Computed values

Q: What does r2SCAN+rVV10 give for the etch step (*O)2Si(CH3)2 + H2O(g) → (*O)Si(CH3)2(OH) + *OH (H2O breaking the Si-O back bond) on amorphous SiO2 with 4.1 Si-CH3 per nm² (at the Si that starts bonded to O at 1.64, O at 1.65, C at 1.84 and C at 1.85 Å, whose 1.64 Å bond breaks, 1.45 nm² cell) (remark: one patch of a glass that a learned potential made; one site of one small amorphous model; charges from the smooth valence density)?
A: The Bader charge of the reacting Si atom at the transition state is 3.01 e and the Bader charge of the reacting H atom at the transition state is 0.71 e.